Computed values

* Ce-doped polar orthorhombic HfO₂ (Pca2₁) with Ce on 6.25% of cation sites, (001) film at +2% biaxial strain, one quasi-random Hf30Ce2O64 cell, single domain, axis 1 the long one and 3 along the polarization as counted from fluorite: r2SCAN (remark: not checked against measurements) elastic constant C11 206 GPa, elastic constant C22 370 GPa, elastic constant C33 359 GPa, elastic constant C23 110 GPa, elastic constant C13 55 GPa, elastic constant C12 62 GPa
* BaPtSn3 (I4mm), r2SCAN structure: PBEsol + Boltzmann transport with a constant mean free path (remark: the same calculation in r2SCAN missed its lab check) apparent carrier density from the size of the mean Hall coefficient at 295 K 2.15 ×10²² cm⁻³, Hall mobility at 295 K per nm of mean free path 1.38 cm²/(V s)
* molecule of O₂ occupying an interstice of a low-density amorphous InGaZnO₄ network (mass density 4.75 g/cm³), charge 0, as a triplet O2 molecule, with O bonded to no metal, and O bonded to no metal: r2SCAN (remark: a learned potential made the glass) O-O bond length 1.205 Å, highest harmonic wavenumber of the defect's atoms, with the host held 1611 cm-1, mean Bader charge of that O -0.01 e
* a shorted capacitor of wurtzite Al0.67Sc0.33N (0001) between Al(111) electrodes, 8 cation planes thick, ordered alloy with zigzag chains of the rarer cation, fcc Al strained to fit the film, abrupt single-domain model, with 1/3 N removed and 1/3 O added for each outermost cation at its top interface, polarized away from the top interface, at the interface that the polarization points away from: r2SCAN+rVV10 (remark: not checked against measurements) greatest height of the film's O beyond its outermost cations -0.04 Å
* antipolar HfO₂ (orthorhombic, Pbca, No. 61) with site occupancies of 12.5% Y (cation) and 6.25% F (anion), stress-free, one quasi-random Hf28Y4O60F4 cell: HSE06 on r2SCAN+rVV10 geometries (remark: not checked against measurements) energy relative to the polar Pca21 phase -11.2 meV per formula unit
* the reaction CH3CH2CH3* → CH3CH2CH2* + H* on Al-terminated Al3Ti(110): RPBE//rev-vdW-DF2 (remark: not checked against measurements) reaction energy (each species adsorbed separately) 0.83 eV
* P at the Rh/SiO₂ coincidence phase boundary, (111) plane of Rh against the O-terminated (0001) plane of α-quartz SiO₂, one solute atom per 0.81 nm², matched at 13:4 surface cells, rotated by 13.9°, SiO2 strained by -1.5% and -1.5%: RPBE (remark: the same calculation in r2SCAN missed its lab check; an idealized interface, with no sites tried inside the SiO2; a lower, rearranged form isn't counted; the fracture surfaces are metastable; the bare oxygen-rich face may have a lower form) Rice-Wang change in the work of separation per solute atom (negative if embrittling) (solute on the Rh fracture surface) -0.86 eV
* polar orthorhombic (Pca21) HfO2 with Gd on 6.25% of the cation sites and compensating vacancies on 1.56% of the O sites, (001) film at -2% biaxial strain, one quasi-random Hf30Gd2O63 cell, single domain, axis 1 the long one and 3 along the polarization as counted from fluorite: r2SCAN+rVV10 (remark: not checked against measurements) piezoelectric constant d33,f of a clamped film (along its normal) -2.31 pm/V
* amorphous Si3N4 with 4.3 NH2 and 4.3 NH per nm², reaction N-[C4H8O]* + Mo(NtBu)2(NMe2)2 → N-Mo(NtBu)2(NMe2)* + [C4H8O]NMe2* (Mo(NtBu)2(NMe2)2 = bis(tert-butylimido)bis(dimethylamido)molybdenum) at a full inhibitor layer of butanal (bound by butanal → C4H8O*; 0.9 per nm²), 1.16 nm² cell: HSE06-D3(BJ)//r2SCAN+rVV10 (remark: not checked against measurements; crowded by its periodic images; from a constrained structure, not a true saddle; its edge-sharing tetrahedra may be unusually reactive; one patch of a glass that a learned potential made; the slab has a lower form) activation barrier (from the adsorbed state) 5.60 eV
* Rh(cyclo[CCHCHCHCH]) adsorbed on Si-terminated MnP-type RhSi(011) (axes b < a < c): optB88-vdW//rev-vdW-DF2 (remark: the same calculation in rev-vdW-DF2 missed its lab check) formation energy (against Rh(s), CH4(g) and H2(g)) 5.11 eV
* amorphous In-Ga-Zn oxide (In:Ga:Zn = 4:1:1), O atom (neighbours In at 2.08 Å (which has 5 O), In at 2.16 Å (6 O), In at 2.17 Å (6 O), In at 2.50 Å (6 O)), defect-free, quenched sample 2, 1 eV broadening, energy scale calibrated to ZnO's measured peak: r2SCAN with half a core hole (remark: such values missed their lab check; a learned potential made the glass) onset of the O K-edge absorption (where the cross-section reaches 0.25 Mb) 531.18 eV, centroid of the O K-edge absorption (over 528 to 548 eV) 538.33 eV, peak energy of the O K-edge absorption (1st of 2 peaks) 533.4 eV, peak energy of the O K-edge absorption (2nd of 2 peaks) 539.0 eV
* CH₄ on fluorinated α-Al₂O₃(0001) with 15.3 bridging F/nm², coverage 0.73 per nm², intact: r2SCAN+rVV10 net Bader charge on the adsorbate 0.01 e, vacuum level shift on adsorption 0.00 eV
* zincblende GaAs, Pb-for-Ga substitution, charge +1, no free-carrier scattering: r2SCAN + T-matrix and Boltzmann transport (remark: this method missed its lab check on dopants that give free carriers; the defect's scattering is probably a little low) threshold defect concentration (lowering the lattice thermal conductivity at 300 K by 10%) 5.9e+18 cm⁻³, threshold defect concentration (lowering the lattice thermal conductivity at 300 K by 50%) 1.5e+20 cm⁻³
* an isolated pair of neutral Zn and As atoms, lowest electronic state found, relative to the separate atoms: scalar-relativistic ωB97M-V (remark: not checked against measurements) interaction energy (0.6 Å apart) 868.1 eV, interaction energy (0.7 Å apart) 507.5 eV, interaction energy (0.8 Å apart) 296.8 eV, interaction energy (0.9 Å apart) 171.9 eV, interaction energy (1 Å apart) 103.1 eV, interaction energy (1.1 Å apart) 64.14 eV
* (Al_Hf, V_O) defect pair at the 180° domain wall parallel to (010) in the polar orthorhombic Pca2₁ phase of Hf₀.₅Zr₀.₅O₂, with the tetragonal pattern reversed and the polar layers in register, which is locally Pbca, cations ordered in planes that alternate along c, charge +1, defect at (0, 0, 0) and (0.25, -0.25, -0.25) of the non-polar parent's cell, 3-fold O site, one defect per 53 Å² of wall, wall moving with oxygen crossing the cation plane: PBEsol on r2SCAN+rVV10 geometries (remark: not checked against measurements; a well on the path isn't counted; uncorrected for its images' field, which can attract the wall) highest overall climb for the wall to pass the defect (easier direction) 0.909 eV, highest overall climb for the wall to pass the defect (harder direction) 1.599 eV
* a-InGaZnO (In:Ga:Zn = 1:3:2), O atom (neighbours Ga at 1.85 Å (which has 4 O), Ga at 1.88 Å (4 O), In at 2.12 Å (5 O); 3.12 Å from the defect) at an O vacancy (charge +2; the missing O was bonded to 1 In and 2 Ga; nearest metals Ga at 2.2 Å, In at 2.6 Å, Ga at 3.0 Å, Zn at 3.4 Å and In at 3.5 Å), 1 eV broadening, energy scale calibrated to ZnO's measured peak: r2SCAN with a full core hole (remark: not checked against measurements; a learned potential made the glass; includes a lasting rearrangement of the glass) peak cross-section of the O K-edge absorption (1st of 4 peaks) 0.97 Mb, peak cross-section of the O K-edge absorption (2nd of 4 peaks) 0.93 Mb, peak cross-section of the O K-edge absorption (3rd of 4 peaks) 0.90 Mb, peak cross-section of the O K-edge absorption (4th of 4 peaks) 0.45 Mb
* amorphous oxide of In and Zn in the atomic ratio 1:3, In atom (bonded to 5 O and 1 H; to 6 O without the defect; 1.85 Å from the defect) at an O vacancy holding two H (charge +2; as one H on metal and a hydroxyl; the missing O was bonded to 3 In and 1 Zn; nearest metals Zn at 2.1 Å, In at 2.1 Å, In at 2.2 Å, In at 2.7 Å and Zn at 2.8 Å): r2SCAN (remark: not checked against measurements; a learned potential made the glass; without the cell's charged background, about 0.2 eV higher per unit of positive charge; with the core hole its sign may differ) initial-state In 1s binding-energy shift (relative to its element's mean in the defect-free film) 0.14 eV, initial-state In 1s binding-energy shift (relative to the same atom without the defect) 0.25 eV
* α-cristobalite SiO2(101) with 4.9 single silanols per nm², band of the O-H stretch of weakly hydrogen-bonded OH bonded to Si (one mode per cell) at the reacting site after the step Mo(CO)6 → Mo(CO)5* + CO, 1.6 nm² cell: r2SCAN+rVV10 (remark: such values missed their lab check in r2SCAN+rVV10; the product may have lower forms) harmonic wavenumber 3807 cm-1, harmonic wavenumber with D in place of H 2772 cm-1
* *CH₂CO → *CHCO + *H over Co(0001): harmonic transition-state theory on rev-vdW-DF2 (remark: this method missed its lab check on barriers) log10 of the forward rate constant in s⁻¹ (200 °C) 11.0, log10 of the forward rate constant in s⁻¹ (300 °C) 11.4, log10 of the forward rate constant in s⁻¹ (400 °C) 11.6, log10 of the backward rate constant in s⁻¹ (300 °C, per site at unit coverages) 5.9, log10 of the reaction probability per collision from the gas (300 °C) 0.0
* Al + Sb system (two neutral atoms in free space), lowest electronic state found, positive if the Sb end is positive: scalar-relativistic r2SCAN dipole moment (2 Å apart) -2.46 D, dipole moment (2.2 Å apart) -1.29 D, dipole moment (2.4 Å apart) -1.60 D
* MoSi2 (I4/mmm), P on Si's site at the stacking fault on (110), with a shift of 1/4[1-11]: RPBE on r2SCAN geometries (remark: not checked against measurements) segregation energy (on the site nearest the fault plane, negative if bound) 0.179 eV, segregation energy (on the lowest site near the fault, negative if bound) 0.039 eV
* bare NiSi(010), in the setting Pnma, whose b is the shortest axis, surface Ni atom (bonded to 4 Si, and to Ga of the adsorbate; 0.1 Å above the adsorbate-free surface's top heavy atom) beside reacted GaEt3 (split into C2H5Ga (on Ni) and 2 × C2H5 (on Si)), coverage 0.89 per nm²: RPBE ΔSCF on r2SCAN+rVV10 geometries (remark: its lab check passed, but had no case like this; the thin slab distorts; the surface is metastable, as it has a lower form; its calibration, in a metal, may not carry over; other products may be lower) core-level Ni 2p3/2 binding energy (from the Fermi level, calibrated to one measured line) 853.26 eV
* the gas-phase dissociative ionization e⁻ + n-C5H12 → CH3CHCH2CH2CH3⁺ + H + 2 e⁻, parent molecule: pentane: B2GP-PLYP-D3(BJ)//ωB97X-D3(BJ) (remark: this method's mean absolute error is over its lab check's limit) thermochemical threshold energy at 0 K 11.12 eV
* second transition state in the aqueous cleavage of the Si-Si bond of Si(OSiH3)(SiH3)2-SiH3 (a cluster model of silicon under its native oxide) by HF, 3 further explicit waters, etchant at 1 mol/L, associative path; at this point: Si-Si breaks and 2 H transfers: B3LYP-D4/C-PCM Si-Si distance (bond to the leaving group) 3.540 Å, magnitude of the imaginary frequency 507 cm-1
* aqueous cleavage of the Si-H bond of Si(OH)-H on an edge of a ten-atom cage cut from silicon and capped with H, as on a (100) face (a cluster model of silicon) by F⁻, 3 further explicit waters, etchant at 1 mol/L, associative path: LC-ωPBE-D3(BJ)/SMD//B3LYP-D4 (remark: this method missed its lab check) Gibbs energy of the reactant complex relative to the separated reactants (25 °C) 20.4 kJ/mol, Gibbs energy of the intermediate relative to the separated reactants (adduct, 25 °C) 44.9 kJ/mol, Gibbs energy of the second transition state relative to the separated reactants (Si-H breaks and 2 H transfers, 25 °C) 92.8 kJ/mol, Gibbs energy of the product complex relative to the separated reactants (25 °C) -32.9 kJ/mol
* single gas-phase pair of neutral Ca atoms, lowest electronic state found, head-on collision, by centre-of-mass energy: scalar-relativistic MP2 (remark: not checked against measurements) distance of closest approach (at 3000 eV) 0.3124 Å
* the reaction CHCHCHCHCCH* → CHCCHCHCCH* + H* on Mo(111): harmonic transition-state theory on r2SCAN+rVV10//rev-vdW-DF2 (remark: the same calculation in rev-vdW-DF2 missed its lab check on barriers) log10 of the forward rate constant in s⁻¹ (200 °C) 12.8, log10 of the forward rate constant in s⁻¹ (300 °C) 12.8, log10 of the forward rate constant in s⁻¹ (400 °C) 12.8, log10 of the backward rate constant in s⁻¹ (300 °C, per site at unit coverages) 1.5
* Zn single atom + V_S(top) in free-standing 1T-SnS₂ monolayer, where it lands from above, in a periodic sheet of 47 atoms: HSE06+rVV10 on r2SCAN+rVV10 geometries highest filled level relative to the vacuum (on the atom's side) -5.92 eV, lowest empty level relative to the vacuum (on the atom's side) -4.78 eV
* splitting of a free BCl₂(OH₂) molecule into neutral BCl(OH₂) and Cl fragments: r2SCAN-D4//ωB97X-D3(BJ) (remark: not checked against measurements; a ligand is only loosely held, with no true bond) bond dissociation energy at 0 K 4.14 eV
* Al(CH3)2Cl adsorbed on Al-terminated Al3Ta(110): rev-vdW-DF2 (remark: this method missed its lab check on binding energies) harmonic free energy of adsorption at 10 Pa (200 °C) -0.13 eV, harmonic free energy of adsorption at 10 Pa (300 °C) 0.15 eV, harmonic free energy of adsorption at 10 Pa (400 °C) 0.43 eV
* amorphous Ga₂O₃, O atom (bonded to 4 Ga at 1.94 to 2.30 Å), defect-free, quenched sample 1: HSE06 on r2SCAN geometries (remark: such values missed their lab check; a learned potential made the glass) quadrupole coupling C_Q of ¹⁷O -3.65 MHz
* non-crystalline HfO₂ with 6.7 surface OH groups per square nanometer, reaction O-H* + Hf(NMe2)4 → O-Hf(NMe2)3* + HNMe2 (Hf(NMe2)4 = tetrakis(dimethylamido)hafnium) at a full inhibitor layer of chlorotrimethylsilane (bound by SiMe3Cl + H* → SiC3H9* + HCl; 2.5 per nm²), 1.19 nm² cell, gas at 10 Pa: transition-state theory on r2SCAN+rVV10 (remark: not checked against measurements; a surface atom is drawn up, over an unknown barrier; from a constrained structure, not a true saddle; one patch of a glass that a learned potential made; the true top may be higher; with estimated vibrations) log10 of the net rate per site in s⁻¹, ignoring competing reactions (150 °C) -15.3, log10 of the net rate per site in s⁻¹, ignoring competing reactions (250 °C) -13.4, log10 of the net rate per site in s⁻¹, ignoring competing reactions (350 °C) -12.1